Relaxed structures from a DFT study of these cases:
- B on Si's site with added H near the interface of SiO2 on Si0.75Ge0.25(001) strained to Si
- B on Si's site near the interface of SiO2 on Si0.75Ge0.25(001) strained to Si

They can include metastable forms and reference structures, such as a clean host or a free molecule. Learned potentials proposed many of the starting structures, and made any amorphous part.

A periodic cell (BGe20H7O69Si112, charge -1, net moment 1 μB), relaxed in HSE06:
209
Lattice="10.8886 0 0 0 10.8886 0 0.5327 0.1803 30.2467" pbc="T T T"
O 2.809 8.198 0.181
O 8.311 2.719 0.278
Si 1.654 7.1 0.621
Si 1.281 1.28 0.729
Si 4.4 4.124 0.652
Si 3.932 9.318 0.656
Si 7.239 1.569 0.784
Si 7.453 7.389 0.794
Si 9.147 9.116 0.771
Si 9.429 3.785 0.863
Si 2.813 5.423 1.869
Si 2.813 0.036 1.993
Si 8.312 5.532 1.997
Si 0.088 8.203 1.989
Si 5.575 8.209 1.969
Si 5.668 2.773 2.07
Si 8.281 10.857 2.115
Si 10.925 2.607 2.191
Si 4.196 1.412 3.344
Si 1.491 4.075 3.33
Si 4.193 6.785 3.283
Si 6.983 4.158 3.416
Si 9.684 6.819 3.402
Si 1.457 9.555 3.365
Si 6.84 9.562 3.427
Si 9.598 1.288 3.538
Si 2.86 2.77 4.729
Si 2.856 8.178 4.675
Si 8.278 8.203 4.735
Ge 5.492 0.033 4.806
Si 8.296 2.767 4.796
Ge 0.127 5.417 4.773
Ge 5.52 5.455 4.765
Ge 0.108 10.828 4.858
Ge 1.516 6.842 6.149
Ge 1.499 1.408 6.17
Ge 6.912 1.425 6.193
Si 4.171 4.09 6.176
Si 9.644 4.073 6.195
Ge 6.92 6.856 6.171
Si 4.133 9.512 6.157
Si 9.587 9.496 6.215
Si 8.287 5.445 7.537
Si 10.979 8.164 7.546
Si 2.825 10.884 7.548
Si 10.993 2.741 7.575
Si 5.528 2.772 7.567
Si 2.849 5.457 7.561
Si 5.508 8.208 7.554
Si 8.273 10.911 7.572
Si 4.165 1.393 8.885
Si 9.61 1.408 8.946
Si 1.497 4.077 8.912
Si 6.926 4.103 8.911
Si 4.158 6.85 8.94
Si 9.63 6.805 8.9
Si 1.45 9.528 8.895
Si 6.891 9.55 8.906
Si 8.264 8.179 10.228
Si 2.864 2.745 10.289
Si 8.279 2.8 10.328
Ge 10.99 5.414 10.285
Ge 5.546 5.459 10.297
Si 2.785 8.211 10.311
Ge 5.504 10.925 10.287
Ge 10.962 10.871 10.298
Ge 1.505 1.372 11.687
Ge 6.87 1.445 11.714
Si 4.199 4.085 11.705
Ge 1.419 6.833 11.737
Ge 6.954 6.837 11.707
Si 9.574 9.48 11.651
Si 4.125 9.581 11.687
Si 9.613 4.145 11.753
Si 10.99 2.726 13.025
Si 5.528 8.256 12.985
Si 8.199 10.835 12.979
Si 2.895 5.472 13.056
Si 10.729 8.04 13.093
Si 5.537 2.819 13.179
Si 8.4 5.617 13.175
Si 2.812 10.885 13.153
Si 9.606 1.281 14.244
B 9.408 7.014 14.272
Si 1.358 9.359 14.294
Ge 1.565 4.031 14.42
Si 4.262 6.891 14.369
Si 6.86 9.53 14.414
Si 7.036 4.18 14.477
Si 4.178 1.416 14.561
H 10.172 6.338 15.072
Si 8.337 8.154 15.586
Si 10.901 10.727 15.56
Si 8.389 2.646 15.695
Si 2.764 8.109 15.703
Ge 5.786 5.736 15.821
Ge 5.559 10.901 15.888
Si 3.056 2.945 15.978
Si 0.334 5.232 15.999
O 1.102 0.809 16.308
Si 10.107 3.519 17.039
Si 9.401 9.676 16.982
Si 7.312 1.117 17.118
Si 4.255 4.587 17.088
Si 3.956 9.561 17.077
Si 1.869 6.489 17.177
Ge 7.02 7.19 17.415
Si 0.847 1.92 17.453
O 2.35 2.545 17.456
O 8.351 10.814 17.568
O 3.149 5.623 17.733
H 3.051 10.463 17.84
O 5.087 3.909 18.311
O 9.992 8.884 18.304
H 9.677 3.85 18.41
O 6.882 1.964 18.454
O 1.151 7.183 18.468
Si 5.395 8.537 18.564
O 0.393 1.143 18.8
Si 6.382 3.365 19.084
O 7.587 4.454 19.132
Si 10.648 7.65 19.123
O 9.627 6.382 19.194
Si 8.037 6.013 19.339
O 5.946 9.85 19.419
O 4.838 7.517 19.743
Si 10.959 1.231 20.367
O 5.889 3.092 20.587
O 11.026 8.173 20.611
O 9.366 1.187 20.724
O 0.699 2.609 20.898
O 7.764 6.307 20.94
Si 5.655 10.41 20.908
O 4.663 0.791 20.992
O 0.721 10.789 21.031
O 3.292 2.982 21.222
Si 4.613 7.672 21.338
Si 4.747 2.344 21.435
O 7.053 10.903 21.53
O 1.625 4.969 21.636
Si 10.927 9.437 21.6
O 3.089 7.258 21.698
O 4.953 9.207 21.746
Si 8.602 0.259 21.82
Si 1.818 3.35 21.78
O 9.35 9.717 21.856
O 5.568 6.704 22.203
Si 7.056 6.117 22.383
Si 2.372 6.082 22.538
O 6.997 4.566 22.872
O 5.232 2.531 22.973
O 0.763 9.136 23.001
O 8.727 0.956 23.266
O 1.571 2.821 23.284
O 3.504 5.26 23.35
O 1.383 6.7 23.649
O 7.772 6.958 23.576
Si 6.213 3.504 23.816
H 2.001 3.25 24.026
Si 0.688 8.052 24.183
O 10.063 7.708 24.547
Si 8.097 1.215 24.717
O 7.215 2.567 24.665
O 5.339 4.338 24.896
Si 3.936 5.122 24.886
Si 8.6 7.217 24.938
O 7.196 10.818 25.167
O 1.402 8.637 25.489
O 2.747 4.236 25.555
O 4.08 6.571 25.567
O 9.336 1.457 25.727
O 8.703 5.822 25.77
O 7.963 8.382 25.879
O 5.451 8.832 25.966
H 2.842 10.616 26.123
Si 6.892 9.568 26.158
O 0.765 2.706 26.394
Si 4.557 7.662 26.661
Si 2.154 9.44 26.668
Si 10.162 2.242 26.862
Si 2.038 3.587 26.852
O 9.36 3.612 27.214
Si 8.97 5.191 27.235
O 3.256 8.398 27.285
O 3.125 2.643 27.575
O 5.309 4.156 27.669
O 6.918 10.195 27.66
O 1.621 4.785 27.839
O 5.411 6.836 27.772
O 1.081 9.94 27.775
O 10.187 6.029 27.928
O 5.358 1.453 28.002
O 10.351 1.179 28.076
O 7.612 5.363 28.086
Si 4.57 2.836 28.267
Si 6.029 5.451 28.35
Si 6.151 0.24 28.741
Si 0.574 5.538 28.808
Si 11.027 10.771 28.796
O 9.925 9.766 29.437
O 1.378 6.736 29.533
H 7.705 7.333 29.606
O 5.109 10.201 29.564
O 7.216 0.95 29.717
O 4.405 3.149 29.845
O 10.893 4.477 29.871
O 5.761 5.376 29.95
H 2.369 2.423 30.024
O 0.983 0.372 30.074

A periodic cell (BGe20H7O69Si112, charge -2), relaxed in HSE06:
209
Lattice="10.8886 0 0 0 10.8886 0 0.5327 0.1803 30.2467" pbc="T T T"
O 2.824 8.185 0.177
O 8.324 2.706 0.279
Si 4.418 4.119 0.647
Si 1.671 7.089 0.628
Si 1.292 1.267 0.725
Si 3.943 9.308 0.66
Si 7.25 1.558 0.787
Si 7.472 7.375 0.798
Si 9.163 9.104 0.775
Si 9.44 3.77 0.873
Si 2.832 5.41 1.871
Si 2.822 0.021 1.996
Si 8.328 5.518 2.005
Si 0.106 8.19 1.994
Si 5.591 8.196 1.967
Si 5.681 2.762 2.07
Si 8.295 10.844 2.115
Si 0.052 2.59 2.193
Si 4.213 1.395 3.344
Si 1.513 4.057 3.331
Si 4.214 6.771 3.284
Si 6.999 4.141 3.42
Si 9.708 6.799 3.408
Si 1.474 9.539 3.373
Si 6.859 9.545 3.429
Si 9.616 1.271 3.54
Si 2.88 2.752 4.732
Si 2.878 8.162 4.678
Si 8.3 8.184 4.734
Si 8.315 2.75 4.798
Ge 0.155 5.396 4.781
Ge 5.539 5.442 4.769
Ge 5.512 10.906 4.809
Ge 0.126 10.812 4.864
Ge 1.521 1.39 6.175
Ge 6.936 1.406 6.198
Si 9.669 4.047 6.2
Si 4.194 4.072 6.178
Ge 1.546 6.823 6.155
Ge 6.948 6.837 6.173
Si 4.158 9.492 6.162
Si 9.608 9.474 6.217
Si 8.315 5.424 7.538
Si 11.002 8.143 7.546
Si 11.014 2.714 7.588
Si 5.555 2.757 7.569
Si 2.881 5.439 7.57
Si 5.542 8.191 7.557
Si 2.846 10.862 7.552
Si 8.295 10.885 7.576
Si 4.19 1.375 8.88
Si 1.515 4.066 8.912
Si 6.964 4.08 8.915
Si 4.209 6.825 8.947
Si 9.654 6.787 8.903
Si 1.474 9.499 8.9
Si 6.918 9.532 8.919
Si 9.639 1.362 8.959
Si 8.296 8.158 10.242
Si 2.887 2.732 10.275
Si 8.308 2.76 10.327
Ge 5.611 5.446 10.317
Ge 11.012 5.404 10.295
Si 2.831 8.188 10.301
Ge 10.983 10.817 10.326
Ge 5.523 10.914 10.29
Ge 1.528 1.355 11.669
Ge 6.905 1.408 11.725
Si 4.233 4.068 11.683
Si 9.641 4.104 11.747
Ge 1.473 6.818 11.729
Si 9.598 9.426 11.705
Si 4.161 9.553 11.688
Ge 7.011 6.827 11.752
Si 11.04 2.714 13.025
Si 2.923 5.43 13.046
Si 5.596 8.283 13.007
Si 8.183 10.767 13.009
Si 10.797 7.969 13.144
Si 2.829 10.875 13.128
Si 5.552 2.801 13.16
Si 8.481 5.575 13.21
Si 9.591 1.276 14.207
Si 4.271 6.913 14.333
Si 1.361 9.403 14.307
Si 1.559 4.057 14.372
B 9.683 6.756 14.373
Si 4.186 1.396 14.536
Si 7.017 4.188 14.467
Si 7.027 9.358 14.509
Ge 10.994 5.542 15.56
Si 10.869 10.767 15.58
Si 8.375 2.658 15.656
Si 2.798 8.168 15.676
Ge 5.772 5.777 15.813
Ge 5.621 10.855 15.8
Si 3.023 2.966 15.902
Si 8.787 7.806 15.931
O 1.024 0.926 16.289
Si 10.087 3.737 16.83
H 9.767 7.096 16.938
Si 4.187 4.621 17.02
Si 1.737 6.558 17.012
Si 3.999 9.605 17.049
Si 7.278 1.144 17.072
Si 9.412 9.709 17.074
Si 0.773 2.097 17.376
O 2.308 2.64 17.406
Ge 7.02 7.181 17.449
O 2.953 5.579 17.55
O 8.31 10.848 17.559
H 3.09 10.529 17.785
H 9.639 4.135 18.179
O 5.011 4.014 18.302
O 6.775 2.01 18.379
O 1.058 7.186 18.364
O 9.994 9.072 18.496
Si 5.4 8.557 18.556
O 11.129 1.364 18.729
Si 6.303 3.405 19.044
Si 10.601 7.683 19.098
O 7.548 4.442 19.17
O 9.564 6.443 19.308
Si 7.984 6.015 19.373
O 5.953 9.853 19.441
O 4.818 7.534 19.736
Si 10.871 1.291 20.304
O 5.796 3.097 20.545
O 11.094 8.148 20.598
O 9.291 1.219 20.715
O 0.617 2.627 20.929
Si 5.627 10.41 20.917
O 0.661 10.819 20.886
O 4.618 0.779 20.983
O 7.7 6.296 20.979
O 3.217 2.959 21.235
Si 4.583 7.677 21.326
Si 4.683 2.336 21.409
Si 10.92 9.458 21.504
O 1.577 4.978 21.632
O 7.009 10.911 21.576
O 3.057 7.261 21.67
Si 8.573 0.25 21.801
Si 1.751 3.358 21.789
O 4.92 9.208 21.754
O 9.334 9.715 21.771
O 5.511 6.71 22.228
Si 6.997 6.114 22.406
Si 2.322 6.104 22.514
O 5.184 2.518 22.946
O 6.944 4.56 22.885
O 0.74 9.223 22.941
O 8.736 0.907 23.271
O 1.504 2.857 23.305
O 3.44 5.278 23.349
O 1.334 6.76 23.606
O 7.713 6.947 23.61
Si 6.162 3.477 23.799
H 1.955 3.289 24.032
Si 0.651 8.129 24.112
O 10.02 7.794 24.48
O 7.177 2.534 24.632
Si 8.082 1.198 24.702
O 5.28 4.3 24.884
Si 3.898 5.119 24.871
Si 8.595 7.235 24.925
O 7.187 10.803 25.172
O 1.37 8.695 25.431
O 2.708 4.245 25.555
O 4.075 6.562 25.558
O 9.306 1.473 25.725
O 8.775 5.843 25.754
O 7.95 8.368 25.903
O 5.436 8.831 25.978
H 2.843 10.629 26.118
Si 6.882 9.558 26.166
O 0.754 2.693 26.409
Si 2.13 9.454 26.632
Si 4.532 7.657 26.653
Si 10.141 2.243 26.862
Si 2.025 3.581 26.855
O 9.355 3.625 27.216
Si 8.982 5.208 27.225
O 3.214 8.39 27.247
O 3.13 2.644 27.564
O 5.317 4.152 27.659
O 1.058 9.95 27.743
O 6.915 10.189 27.666
O 1.616 4.775 27.848
O 5.371 6.834 27.78
O 5.36 1.449 27.999
O 7.602 5.397 28.036
O 10.188 6.032 27.953
O 10.32 1.174 28.074
Si 4.574 2.836 28.259
Si 6.024 5.456 28.336
Si 6.151 0.238 28.745
Si 0.578 5.531 28.822
Si 11.019 10.772 28.785
O 9.935 9.757 29.439
O 1.39 6.725 29.541
H 7.731 7.314 29.609
O 5.109 10.2 29.566
O 7.219 0.947 29.716
O 4.413 3.151 29.836
O 10.903 4.464 29.881
O 5.784 5.365 29.939
O 0.996 0.376 30.046
H 2.392 2.414 30.032

A periodic cell (BGe20H7O69Si112, charge -2), relaxed in HSE06:
209
Lattice="10.8886 0 0 0 10.8886 0 0.5327 0.1803 30.2467" pbc="T T T"
O 2.829 8.192 0.164
O 8.329 2.716 0.271
Si 1.67 7.098 0.611
Si 1.294 1.28 0.725
Si 4.417 4.126 0.651
Si 3.946 9.314 0.653
Si 7.254 1.568 0.78
Si 7.475 7.384 0.796
Si 9.164 9.114 0.771
Si 9.442 3.783 0.866
Si 2.83 5.422 1.863
Si 2.827 0.031 1.988
Si 8.336 5.53 2.003
Si 0.114 8.204 1.978
Si 5.595 8.207 1.965
Si 5.689 2.773 2.065
Si 8.3 10.856 2.11
Si 0.056 2.606 2.189
Si 4.22 1.406 3.335
Si 1.517 4.072 3.328
Si 4.217 6.78 3.279
Si 7.007 4.151 3.415
Si 9.722 6.819 3.397
Si 1.481 9.548 3.364
Si 6.867 9.557 3.425
Si 9.621 1.283 3.535
Si 2.89 2.767 4.723
Si 2.885 8.173 4.672
Si 8.318 8.201 4.726
Ge 5.522 0.033 4.802
Si 8.322 2.763 4.795
Ge 0.166 5.422 4.775
Ge 5.547 5.452 4.763
Ge 0.134 10.823 4.855
Si 4.171 9.504 6.149
Ge 1.53 1.403 6.16
Ge 6.943 1.42 6.197
Si 4.204 4.082 6.176
Si 9.675 4.075 6.183
Ge 1.56 6.838 6.161
Ge 6.969 6.845 6.154
Si 9.621 9.492 6.219
Si 8.323 5.437 7.536
Si 5.568 8.202 7.53
Si 2.86 10.878 7.534
Si 0.137 2.746 7.556
Si 5.565 2.77 7.573
Si 2.902 5.452 7.573
Si 11.013 8.158 7.551
Si 8.309 10.911 7.578
Si 4.197 1.384 8.877
Si 9.65 1.424 8.935
Si 1.521 4.075 8.902
Si 6.97 4.096 8.926
Si 4.258 6.837 8.929
Si 9.662 6.794 8.905
Si 1.494 9.526 8.889
Si 6.933 9.536 8.905
Si 8.315 8.182 10.24
Si 2.89 2.741 10.27
Si 8.325 2.8 10.349
Ge 11.029 5.413 10.293
Ge 5.634 5.463 10.346
Si 2.874 8.198 10.257
Ge 5.538 10.912 10.275
Ge 10.996 10.882 10.275
Si 9.676 9.455 11.637
Ge 1.541 1.365 11.674
Ge 6.91 1.411 11.712
Si 4.224 4.071 11.689
Ge 1.502 6.863 11.672
Si 4.163 9.566 11.676
Si 9.659 4.151 11.79
Ge 7.067 6.837 11.783
Si 11.036 2.715 13.032
Si 2.884 5.44 13.028
Si 10.747 7.913 13.031
Si 5.551 8.229 12.986
Si 8.252 10.78 12.954
Si 2.806 10.842 13.134
Si 5.519 2.76 13.153
Si 8.469 5.564 13.303
Si 9.607 1.269 14.226
Si 1.302 9.319 14.197
Si 4.228 6.884 14.346
Si 1.502 4.093 14.386
Si 6.965 4.126 14.445
Si 6.932 9.453 14.412
Si 4.154 1.378 14.509
B 9.102 6.245 15.134
Si 10.863 10.671 15.525
Si 2.72 8.135 15.646
Si 8.36 2.628 15.655
Ge 10.939 5.428 15.742
Si 8.3 8.024 15.741
Ge 5.726 5.721 15.801
Ge 5.572 10.865 15.841
Si 2.987 2.948 15.882
H 8.445 5.543 15.896
O 1.05 0.729 16.327
Si 10.1 3.542 16.93
Si 4.154 4.579 17.021
Si 1.729 6.514 17.048
Si 3.904 9.589 17.027
Si 9.355 9.654 16.997
Si 7.287 1.119 17.077
Si 0.798 1.916 17.392
O 2.301 2.538 17.372
Ge 6.851 7.207 17.473
O 2.95 5.551 17.593
O 8.324 10.825 17.565
H 3.017 10.55 17.733
O 4.974 3.944 18.292
H 9.65 3.861 18.305
O 6.789 1.984 18.386
O 1.058 7.163 18.396
O 9.964 8.939 18.36
Si 5.252 8.551 18.582
O 0.35 1.203 18.784
Si 6.286 3.378 19.028
O 7.5 4.457 19.115
Si 10.585 7.641 19.098
O 9.532 6.399 19.156
Si 7.943 6.022 19.315
O 5.852 9.838 19.45
O 4.654 7.552 19.766
Si 10.906 1.22 20.342
O 5.808 3.076 20.54
O 10.996 8.117 20.602
O 9.312 1.158 20.704
O 0.629 2.576 20.95
O 7.711 6.307 20.933
Si 5.595 10.394 20.938
O 4.604 0.774 21.031
O 0.668 10.757 20.975
O 3.228 2.968 21.228
Si 4.691 2.339 21.42
Si 4.524 7.676 21.366
O 7.005 10.878 21.546
Si 10.89 9.404 21.558
O 1.562 4.948 21.666
Si 8.563 0.226 21.802
Si 1.76 3.327 21.801
O 3.01 7.265 21.767
O 4.904 9.196 21.799
O 9.314 9.684 21.833
O 5.501 6.683 22.185
Si 6.998 6.115 22.364
Si 2.302 6.062 22.568
O 6.963 4.561 22.85
O 5.192 2.54 22.954
O 0.738 9.118 22.964
O 8.711 0.921 23.253
O 1.542 2.807 23.316
O 3.451 5.243 23.362
O 7.7 6.95 23.576
O 1.31 6.671 23.685
Si 6.185 3.498 23.791
H 2.001 3.239 24.039
Si 0.636 8.056 24.162
O 9.998 7.751 24.506
O 7.192 2.553 24.63
Si 8.08 1.206 24.696
O 5.325 4.334 24.883
Si 3.92 5.112 24.885
Si 8.555 7.218 24.917
O 7.18 10.814 25.164
O 1.346 8.646 25.472
O 2.747 4.221 25.57
O 4.071 6.567 25.555
O 9.318 1.467 25.707
O 8.71 5.826 25.748
O 7.918 8.365 25.881
O 5.417 8.847 25.973
H 2.825 10.599 26.086
Si 6.867 9.568 26.157
O 0.757 2.697 26.403
Si 2.123 9.437 26.641
Si 4.531 7.662 26.653
Si 10.144 2.241 26.85
Si 2.031 3.576 26.862
O 9.348 3.618 27.198
Si 8.966 5.198 27.217
O 3.215 8.385 27.26
O 3.119 2.634 27.588
O 5.299 4.159 27.659
O 6.915 10.195 27.656
O 1.617 4.782 27.837
O 5.386 6.838 27.766
O 1.067 9.958 27.753
O 10.184 6.028 27.919
O 5.364 1.456 27.995
O 10.32 1.176 28.063
O 7.6 5.378 28.053
Si 4.571 2.836 28.266
Si 6.02 5.456 28.337
Si 6.156 0.245 28.74
Si 0.572 5.541 28.804
Si 11.019 10.781 28.786
O 9.932 9.766 29.433
O 1.383 6.737 29.523
H 7.734 7.32 29.607
O 5.115 10.205 29.559
O 7.226 0.955 29.708
O 4.421 3.148 29.844
O 10.894 4.478 29.864
O 5.771 5.376 29.937
O 0.988 0.393 30.048
H 2.391 2.425 30.027

A periodic cell (BGe20H7O69Si112, charge -1, net moment 1 μB), relaxed in HSE06:
209
Lattice="10.8886 0 0 0 10.8886 0 0.5327 0.1803 30.2467" pbc="T T T"
O 2.839 8.182 0.172
O 8.342 2.703 0.275
Si 1.683 7.088 0.618
Si 1.305 1.265 0.724
Si 4.435 4.123 0.653
Si 3.954 9.306 0.653
Si 7.265 1.56 0.784
Si 7.487 7.37 0.789
Si 9.174 9.101 0.769
Si 9.458 3.768 0.863
Si 2.845 5.412 1.865
Si 2.837 0.017 1.99
Si 8.348 5.513 1.994
Si 0.122 8.189 1.983
Si 5.607 8.193 1.955
Si 5.701 2.763 2.068
Si 8.311 10.842 2.108
Si 0.071 2.592 2.188
Si 4.233 1.389 3.332
Si 1.532 4.054 3.323
Si 4.233 6.768 3.274
Si 7.024 4.137 3.412
Si 9.732 6.79 3.392
Si 1.493 9.533 3.362
Si 6.878 9.537 3.418
Si 9.636 1.265 3.53
Si 2.902 2.745 4.716
Si 2.898 8.157 4.665
Si 8.325 8.172 4.713
Si 8.338 2.744 4.787
Ge 0.176 5.39 4.771
Ge 5.561 5.436 4.754
Ge 5.532 10.899 4.795
Ge 0.145 10.804 4.85
Ge 1.572 6.814 6.142
Si 4.18 9.485 6.146
Ge 1.546 1.379 6.155
Ge 6.959 1.396 6.181
Si 9.694 4.036 6.187
Si 4.218 4.062 6.159
Ge 6.978 6.825 6.151
Si 9.633 9.456 6.196
Si 2.911 5.428 7.55
Si 8.34 5.412 7.521
Si 0.14 8.132 7.531
Si 5.574 8.181 7.527
Si 2.869 10.855 7.534
Si 8.319 10.866 7.546
Si 0.153 2.698 7.568
Si 5.576 2.745 7.551
Si 9.669 1.329 8.924
Si 4.21 1.367 8.864
Si 1.544 4.052 8.886
Si 6.987 4.065 8.894
Si 4.255 6.812 8.914
Si 9.679 6.774 8.883
Si 1.503 9.49 8.882
Si 6.939 9.523 8.895
Si 8.318 8.152 10.211
Si 2.911 2.724 10.259
Si 8.332 2.718 10.277
Ge 5.642 5.435 10.3
Ge 11.04 5.384 10.265
Si 2.883 8.178 10.257
Ge 11.013 10.804 10.314
Ge 5.544 10.9 10.27
Ge 1.561 1.342 11.656
Ge 6.92 1.401 11.7
Si 9.673 4.042 11.68
Si 4.264 4.055 11.663
Ge 1.544 6.792 11.661
Ge 7.064 6.808 11.727
Si 9.634 9.391 11.68
Si 4.177 9.55 11.672
Si 11.065 2.695 13.009
Si 2.949 5.41 13.025
Si 5.581 8.219 12.966
Si 8.251 10.79 12.97
Si 5.578 2.8 13.148
Si 8.535 5.496 13.125
Si 10.892 7.93 13.059
Si 2.854 10.874 13.129
Si 9.612 1.287 14.22
B 9.872 6.584 14.194
Si 4.269 6.894 14.337
Si 1.364 9.398 14.281
Si 1.588 4.035 14.352
Si 7.044 4.2 14.438
Si 6.835 9.563 14.405
Si 4.186 1.437 14.536
H 9.141 7.298 14.962
Ge 11.04 5.488 15.531
Si 8.381 2.687 15.638
Si 10.857 10.738 15.576
Si 2.803 8.184 15.651
Ge 5.764 5.742 15.806
Si 3.018 2.97 15.906
Ge 5.582 10.95 15.892
Si 8.056 8.392 15.963
O 1.007 0.877 16.321
Si 10.1 3.719 16.831
Si 4.158 4.632 17.032
Si 1.73 6.579 16.97
Si 7.299 1.248 17.12
Si 3.935 9.645 17.056
Si 9.336 9.853 17.127
Si 0.772 2.065 17.395
O 2.302 2.618 17.397
O 2.934 5.611 17.536
Ge 6.808 7.192 17.544
O 8.424 0.211 17.719
H 2.99 10.579 17.724
H 9.632 4.15 18.163
O 0.998 7.217 18.287
O 6.712 2.112 18.373
O 4.953 4.099 18.358
O 9.946 9.041 18.423
Si 5.226 8.572 18.635
O 11.157 1.354 18.765
Si 6.253 3.485 19.078
Si 10.591 7.714 19.095
O 7.506 4.52 19.165
O 9.529 6.483 19.183
Si 7.959 6.077 19.379
O 5.873 9.845 19.48
O 4.612 7.59 19.809
Si 10.884 1.296 20.341
O 5.783 3.145 20.575
O 11.078 8.169 20.576
O 9.302 1.218 20.735
O 0.674 10.819 20.917
O 4.625 0.811 21.023
O 0.619 2.64 20.955
O 7.717 6.369 20.979
Si 5.609 10.424 20.966
O 3.214 2.982 21.257
Si 4.681 2.37 21.447
Si 4.514 7.716 21.416
Si 10.927 9.46 21.532
O 7.02 10.903 21.567
O 1.569 4.994 21.671
Si 8.579 0.25 21.82
Si 1.75 3.373 21.823
O 3.004 7.316 21.82
O 4.909 9.237 21.83
O 9.343 9.714 21.786
O 5.498 6.715 22.212
Si 6.994 6.148 22.408
Si 2.292 6.099 22.599
O 6.963 4.587 22.863
O 0.762 9.175 22.943
O 5.193 2.556 22.975
O 8.736 0.904 23.284
O 1.508 2.856 23.332
O 3.437 5.27 23.386
O 7.694 6.979 23.614
O 1.281 6.712 23.693
Si 6.193 3.515 23.807
H 1.976 3.266 24.063
Si 0.636 8.119 24.151
O 9.989 7.841 24.487
O 7.207 2.565 24.627
Si 8.084 1.209 24.716
O 5.331 4.354 24.893
Si 3.919 5.121 24.905
Si 8.576 7.257 24.938
O 7.17 10.825 25.178
O 1.359 8.705 25.454
O 2.754 4.209 25.576
O 4.062 6.572 25.58
O 9.31 1.47 25.737
O 8.772 5.861 25.752
O 7.926 8.382 25.914
O 5.418 8.849 25.986
H 2.848 10.634 26.116
Si 6.865 9.577 26.172
O 0.758 2.693 26.412
Si 2.131 9.469 26.645
Si 4.525 7.672 26.671
Si 10.145 2.25 26.869
Si 2.031 3.574 26.869
O 9.358 3.635 27.207
Si 8.979 5.216 27.222
O 3.207 8.402 27.266
O 3.115 2.636 27.607
O 5.29 4.168 27.665
O 6.915 10.202 27.671
O 1.614 4.792 27.829
O 5.372 6.849 27.791
O 1.063 9.975 27.752
O 5.367 1.464 28.001
O 7.593 5.395 28.025
O 10.18 6.039 27.959
O 10.321 1.192 28.091
Si 4.571 2.841 28.274
Si 6.019 5.464 28.337
Si 6.153 0.251 28.747
Si 0.58 5.538 28.814
Si 11.018 10.785 28.793
O 9.935 9.76 29.436
O 1.395 6.728 29.536
H 7.75 7.305 29.601
O 5.112 10.21 29.565
O 7.224 0.952 29.72
O 4.43 3.147 29.855
O 10.921 4.462 29.872
O 5.795 5.369 29.943
H 2.406 2.403 30.024
O 0.987 0.376 30.066
